Formula	Symmetry	System	Method	Remark	Result
OH- and H-passivated Si(100)-2×1 (one of each per dimer, OH lining one side of the row and H the other)	-	Cl atom (bonded to Mo; one of 2 alike) of intact adsorbed MoO2Cl2, adsorbate coverage of 0.85 per nm²	r²SCAN on r²SCAN+rVV10 geometries	at best metastable, as a reacted form is lower; less sure, as electrons probably drifted into a level that the hole pulls down	Bader charge on Cl in the core-hole state, including the charge of the hole 0.10 e; increase in the adsorbate's Bader electron population with the core hole (an overestimate of the charge transfer) 0.26
ruthenium	#194	F bound to a monovacancy, equilibrium vacancies, 1 bar HF + 1 bar H2, compound formation excluded	DFT (r2SCAN)	not checked against measurements	log10 of the equilibrium concentration of dissolved F in atoms per host atom at 100 °C -64.0; log10 of the equilibrium concentration of dissolved F in atoms per host atom at 400 °C -37.3; log10 of the equilibrium concentration of dissolved F in atoms per host atom at 800 °C -24.8
substitutional N on the O site in amorphous In-Ga-O (In:Ga = 1:2)	-	oxygen site, original nearest neighbors: Ga 1.82 Å, In 2.10 Å, In 2.21 Å	hybrid DFT (HSE06)	a learned potential made the glass; not checked against measurements, and a related check on crystals missed; a single hole may be bound too weakly; one site in one model	effective two-electron correlation energy (U_eff) 0.67 eV
reaction BFI⁺(g) → BI⁺(g) + F(g)	-	-	ωB97M-V//ωB97X-D3(BJ)	not checked against measurements	E_diss at 0 K 7.57 eV
methylated a-SiO2 representing SiOCH, with surface densities of 2.8 nm⁻² for Si-CH3 and 1.4 nm⁻² for OH	-	reaction OH* + PhCOOH → C7H5O2* + H2O (PhCOOH = benzoic acid), surface cell area 1.45 nm²	r²SCAN+rVV10	not checked against measurements; one patch of a glass that a learned potential made; the slab may have a lower form	ΔE_rxn (separated reactants → adsorbed products) -0.53 eV; energy of the separated products relative to the separated reactants -0.04 eV; desorption energy of the gaseous by-product 0.48 eV
polar o-ZrO2 (Pca2_1) with a cation sublattice that is 12.5% Mo and 6.25% vacant, the vacancies compensating the Mo	-	zero stress, single Zr26Mo4O64 SQS, lowest-energy unconstrained switching path found, 32 f.u. reversed	HSE06 on r²SCAN+rVV10 geometries	not checked against measurements	energy barrier for polarization reversal 3.9 meV per formula unit
gaseous TaF2(NH2)⁻	-	anion of: amidodifluorotantalum	ωB97M-V//ωB97X-D3(BJ)	-	ground-state 2S + 1 value 2
gas-phase dissociative electron attachment e⁻ + IrCp(CO)(OH2) → IrCp(OH2)⁻ (as loosely held pieces) + CO	-	-	ωB97M-V//ωB97X-D3(BJ)	not checked against measurements	thermochemical onset at 0 K 2.05 eV
gas-phase reaction Hf(iBu)4 → HfH(iBu)3 + Me2C=CH2	-	-	r²SCAN-D4//PBE0-D3(BJ)	not checked against measurements; the saddle lies below the separated products	one-step enthalpy of the transition state relative to the reactants at 298 K 94.9 kJ mol⁻¹
H2S precursor or reactant on an unpassivated monoclinic ZrO2(-111) surface	-	adsorbed without dissociation, 0.75/nm²	r²SCAN+rVV10	at best metastable, as a reacted form is lower in r2SCAN+rVV10	shortest S(adsorbate)-Zr(surface) bond length 2.85 Å; shortest donor-H-to-acceptor distance in S-H···O hydrogen bonds from the adsorbate 1.84 Å; maximum adsorption-induced S–H bond length change 0.042 Å
gas-phase reaction Ni(EtCp)2 → Ni(EtCp) + EtCp	-	-	r²SCAN-D4//PBE0-D3(BJ)	not checked against measurements	ΔH_diss(298 K) of the bond 370.1 kJ mol⁻¹
Ru(EtCp)2 adsorbed on bare bixbyite In2O3(111)	-	adsorbed without dissociation, 0.56/nm²	r²SCAN+rVV10	-	minimum non-bonding separation of adsorbate H from surface In 2.43 Å; largest change in C-C bond length on adsorption 0.013 Å; maximum adsorption-induced Ru–C bond length change -0.012 Å
a-InGaZnO (In:Ga:Zn = 2:3:1)	-	O atom (bonded to 1 In and 2 Ga; 3.12 Å from the defect) at an O vacancy holding one H (charge +1; as H on metal; the missing O was bonded to 1 In and 2 Ga; nearest metals Ga at 1.8 Å, In at 2.2 Å, Ga at 2.9 Å, Ga at 3.4 Å and Ga at 3.6 Å)	DFT (r2SCAN)	such values missed their lab check; a learned potential made the glass; includes a lasting rearrangement of the glass	C_Q(¹⁷O) 6.45 MHz; η (EFG) 0.41
Hf0.5Zr0.5O2:Ca (Pca2₁, 3.12% cation-site substitution, 1.56% of O sites vacant for charge balance)	-	(111)-oriented film at +1% epitaxial strain, biaxial, one Zr16Hf15CaO63 special quasirandom structure, uniform switching through the Pbcm phase, oxygen ions passing through the cation planes	DFT (LDA)	the same calculation in r2SCAN+rVV10 missed its lab check; real films switch at far lower fields	theoretical intrinsic coercivity from the steepest slope of the polarization-reversal path, forward 19.9 MV/cm; intrinsic switching field from the maximum slope of the energy path, backward 17.6 MV/cm
otherwise bare InP(110) slab with adsorbed ethanethiol	-	adsorbed without dissociation, 0.68/nm²	ωB97M-V//r²SCAN+rVV10	the same calculation in r2SCAN+rVV10 missed its lab check	binding energy to the surface (negative if bound) -1.05 eV
free pair of neutral helium and niobium atoms	-	lowest-energy state found, with respect to the isolated atoms	scalar-relativistic MP2	not checked against measurements	E_int at R = 1.3 Å 4.953 eV; E_int at R = 1.4 Å 2.985 eV; E_int at R = 1.5 Å 1.761 eV; E_int at R = 1.6 Å 1.022 eV; E_int at R = 1.8 Å 0.349 eV; E_int at R = 2 Å 0.154 eV